Calculated properties

We ran PBEsol on the (101̄0) face of AlNbTiC (space group P3̄m1, no. 164) (8.0 Å thin film) and found that its density of states within about 0.2 eV of the Fermi level is 0.654 states/eV per atom.
We ran optB86b-vdW on a sheet of TaSTe (space group R3m) (4 layers) and found that its density of states within about 0.2 eV of the Fermi level is 0.928 states/eV per atom.